PBEsol+U run on CoPSe (P213) finished: mean atomic volume = 14 Å³/atom
DFT (LDA) run on InGeS (R-3m) finished: mean atomic volume = 24 Å³/atom